DFT results

formula  symmetry  system  method  remark  result
HfGeAs  P4/nmm  -  MACE-MPA-0 (machine-learned potential)  -  lowest optical phonon at the zone centre (negative if imaginary) 73.12 cm⁻¹
Co1 Cu1 Rh4 Ti6  No. 139  -  BEEF-vdW  doubtful: the cell and its end members may not have kept one structure  energy of mixing from Ti3CoRh2 and Ti3CuRh2 in the P4/mmm structure 4.595 meV/atom
CGeTi$_2$ MAX phase  P6$_3$/mmc, no. 194  +1.5% isotropic strain within the (10-10) plane  DFT (PBEsol)  -  density of states within about 0.2 eV of the Fermi level 0.408 states/eV per atom; energy relative to the unstrained cell 6.213 meV/atom; mean in-plane stress, positive in tension 4.988 GPa
BiFe$_2$NaO$_6$  R3, no. 146  -  DFT-LDA  doubtful: it includes the strain energy of another functional's geometry  formation energy -1.48 eV per atom
Ga$_5$N$_4$Sb  I-4m2, no. 119  -  DFT (r2SCAN)  doubtful  density of states within about 0.2 eV of the Fermi level 0.183 states/eV per atom
BrCaPSr  R3m, no. 160  cell parameters taken from SrCaAsBr  DFT (r2SCAN)  -  calculated smallest direct gap 2.212 eV
CNTa$_4$  I-4m2, no. 119  -  DFT (r2SCAN)  -  density of states within about 0.2 eV of the Fermi level 0.718 states/eV per atom; Drude plasma energy (mean over directions) 3.824 eV; Drude plasma energy (in the basal plane) 4.195 eV; Drude plasma energy (along c) 2.945 eV; resistivity times mean free path, ρλ (mean over directions) 11.71 10⁻¹⁶ Ω m²; resistivity times mean free path, ρλ (in the basal plane) 9.892 10⁻¹⁶ Ω m²
ordered TaTiGe$_{0.5}$Si$_{0.5}$  P4mm, no. 99  cell parameters taken from Zr$_2$Ti$_2$GeSi  DFT (r2SCAN)  -  calculated band gap 0.00 eV
BiFr$_2$H$_6$Rb  Fm-3m, no. 225  -  DFT (r2SCAN)  -  mean electron effective mass 0.48 electron masses
AsAu$_2$O$_8$PSr$_2$  Amm2, no. 38  -  r²SCAN+D3(BJ)  -  mean electronic relative permittivity 3.697; long-wavelength refractive index (mean over directions) 1.923
Al$_2$FeIr$_2$PdTi$_2$  P-4m2, no. 115  -  SevenNet-l3i5 (machine-learned potential)  without LO-TO splitting  highest zone-center phonon frequency 316 cm⁻¹
AlN$_2$Y  P3m1, no. 156  -0.5% isotropic strain within the (10-10) plane  DD-RSH-CAM  -  calculated smallest direct gap 3.858 eV